First-principles data

crystal; space group; case; experiment; theory; remark; result
CaMn4Pd; No. 36; -; -; GGA-PBE; -; formation energy 0.27 eV/atom
ZrNi4As2; No. 136; +1% biaxial strain in the (001) plane; -; PET-MAD-S 1.6 (machine-learned potential); -; volume 13.3 Å^3/atom
KNbO3; P4mm; +0.8% uniaxial strain along [100]; unstrained KNbO3 (Amm2): electronic permittivity = 4.5 (single crystal, at 1060 nm, square of refractive index at 1.06 um), refractive index = 2.3; GGA-PBEsol; -; "frequency of the lowest Γ-point optical mode (negative values denote imaginary frequencies) -175.6 cm-1; one-third of the trace of the high-frequency dielectric tensor 5.870; long-wavelength index of refraction (isotropic average) 2.423"
wurtzite ZnO; No. 186; -1.6% uniaxial strain along [1-100]; -; GGA-PBE; -; "energy difference ΔE with respect to the unstrained lattice 1.164 meV atom⁻¹; uniaxial stress (+ tensile, − compressive) -1.841 GPa"
MoSi2-type Au2Al; -; -; -; GGA-PBEsol; -; "lattice parameter a 3.328 Å; lattice parameter c 8.724 Å; mass density 14.46 g/cm3; nearest-neighbor distance averaged over all atoms 2.723 Å"
ScIn2AlO6; R3; -; -; GGA-PBEsol; -; calculated bandgap 2.66 eV
InGaS2; -; 2D form, on the lattice of InGaSe2; -; r²SCAN; doubtful; IP 6.41 eV
Cd2SeTe; No. 8; -; -; GGA-PBEsol; -; formation energy -0.45 eV/atom
TaNbC2; No. 187; on the lattice of TaNbN2; -; GGA-PBEsol; -; "nearest-neighbor distance averaged over all atoms 2.216 Å; avg. NN distance at the C site (6 neighbors) 2.217 Å"
Au; No. 229; -; Au (fc cubic, Fm-3m): density = 19.3 g/cm³ (293 K); GGA-PBE; -; "mass density 18.21 g/cm3; nearest-neighbor distance averaged over all atoms 2.857 Å; lattice parameter a 3.299 Å; avg. NN distance at the Au site (8 neighbors) 2.857 Å"
Mg2ZrSnO6; No. 123; -; -; GGA-PBE; -; average electron effective mass 0.25 mₑ
YSc4GaN6; No. 8; +1% biaxial strain in the (100) plane; -; mBJ; -; calculated bandgap 1.45 eV
HfSeTe; No. 10; +2.4% uniaxial strain along [100], other dimensions held; -; PBE+D3(BJ); without LO-TO splitting; highest-frequency Γ mode without LO–TO splitting 204 cm-1
CdZnO2; No. 99; on the lattice of CdSnO2; -; DFT-LDA; -; "electronic density of states near the Fermi level (within about 0.2 eV) 0.184 states/eV per atom; Fermi velocity averaged over the Fermi surface 4.404 10⁵ m/s"
WSSe; -; 2D form, on the lattice of SnSSe; -; WC; doubtful; electronic density of states near the Fermi level (within about 0.2 eV) 0.587 states/eV per atom
SnSi7Ge8; P-4m2; +1.5% shear strain between [001] and [100]; -; GGA-PBEsol; -; calculated minimum direct band gap 0.199 eV